Within DFT-HSE06, a neutral vacancy on the Mg sublattice in MgZnGa6 intermetallic (P4/mmm) (32-atom cell) is found to have an electronic DOS in a window of about ±0.4 eV centered on the Fermi energy of 0.332 states/eV per atom.